Calculated properties

With r2SCAN+rVV10, we obtain for InPb2Sb [I-42d] a magnetic moment of 0.00 μB per atom.